## amorphous In-Ga oxide (In:Ga = 3:1), O atom (bonded to 3 In; 2.96 Å from the defect) at an O vacancy with one H 3.6 Å away (charge -1; as H on metal; the missing O was bonded to 3 In and 1 Ga; the metals nearest to the vacant site are Ga at 1.3 Å, In at 1.7 Å, In at 2.6 Å, In at 2.6 Å and In at 3.7 Å)
LAK on r2SCAN geometries results
remark: such values missed their lab check; a learned potential made the glass; metals trap two of the electrons, and in HSE06 such forms are almost never as stable as charge +1
¹⁷O quadrupole coupling C_Q (eQV_zz/h): 4.40 MHz

## gaseous germanium tetrachloride (GeCl4), Ge atom (bonded to 4 Cl), isolated molecular species
all-electron r2SCAN ΔSCF on r2SCAN+rVV10 geometries results
XPS chemical shift of Ge 3d5/2 vs. Ge bonded to 4 H in GeH4(g): 2.58 eV

## diffusion of the pair of substitutional Cl and a vacancy on Al sites along the coincidence interface of Al3Sc(111) with Ru(0001), domain matching at 3:13 surface unit cells, 16.1° twist, Ru carrying strains of 2.7% and 2.7%
r²SCAN results
remark: this method missed its lab check; an idealized interface
segregation energy relative to the same defect in bulk Al3Sc (negative = favourable): -1.27 eV

## biaxially strained (−3.0%) clean Si(001)-(2×1), neutral In atom on Si's site, 2.22 nm² simulation cell
HSE06-D3(BJ)//r2SCAN+rVV10 results
remark: r2SCAN+rVV10 missed its lab check; includes a rearrangement of the surface; its electronic state is in doubt; may include the trapping of the dopant's carrier
ΔE(9→4) under a dimer row, negative when favorable: -0.42 eV